According to MACE-MPA-0 (machine-learned potential), RuFe2ZnC (P4/mmm) (remark: without LO-TO splitting) has a highest optical phonon frequency at Γ of 542 cm⁻¹. According to DFT (PBEsol), Au2Sr2PAs (P-6m2, hexagonal) (remark: without LO-TO splitting) has a highest optical phonon frequency at Γ of 199 cm⁻¹. At the MACE-MPA-0 (machine-learned potential) level, HfBi2BaO6 (R3, rhombohedral) (remark: without LO-TO splitting) shows a highest optical phonon frequency at Γ of 562 cm⁻¹. According to PET-OMat-S (machine-learned potential), In2AuNi3 (P6/mmm, hexagonal) (remark: without LO-TO splitting) has a highest optical phonon frequency at Γ of 230 cm⁻¹. According to DFT (PBEsol), SrBa4O5 (I4/m, tetragonal) (remark: without LO-TO splitting) has a highest optical phonon frequency at Γ of 301 cm⁻¹. At the DFT (PBEsol) level, Hg3BiI3 (Pm) (remark: without LO-TO splitting) shows a highest optical phonon frequency at Γ of 155 cm⁻¹. According to PET-OMat-S+D3(BJ) (machine-learned potential), C10H18Br2N4S2Sn (P-1, triclinic) (remark: without LO-TO splitting) has a highest optical phonon frequency at Γ of 3266 cm⁻¹. According to PET-OMat-S (machine-learned potential), TiNi5Co (I4mm, tetragonal) (remark: without LO-TO splitting) has a highest optical phonon frequency at Γ of 274 cm⁻¹. According to MACE-MPA-0 (machine-learned potential), HfY5N6 (C2/m, monoclinic) (remark: without LO-TO splitting) has a highest optical phonon frequency at Γ of 557 cm⁻¹. According to DFT (PBEsol), RbUF6 (R-3) (remark: without LO-TO splitting) has a highest optical phonon frequency at Γ of 594 cm⁻¹. At the SevenNet-0 (machine-learned potential) level, Al3Ga5N4P4 (R3m, rhombohedral) (remark: without LO-TO splitting) shows a highest optical phonon frequency at Γ of 625 cm⁻¹. At the hybrid DFT (HSE06) level, InBN2 (R3m, rhombohedral) (remark: without LO-TO splitting) shows a highest optical phonon frequency at Γ of 1175 cm⁻¹.